{"compound": "HfMgSn2", "space_group": "R-3m", "method": "GGA-PBEsol", "remark": "without LO-TO splitting", "highest optical phonon frequency at Γ [cm-1]": 256}